Simulation summary

DFT-PBEsol run on hexagonal Al3 Ge2 La3 Ni1 in P-62m, no. 189 finished: computed band gap E_g = 0.00 eV
DFT-HSE06 run on tetragonal Cu2 Hg1 S4 Si1 in I-42m, no. 121 finished: computed band gap E_g = 1.51 eV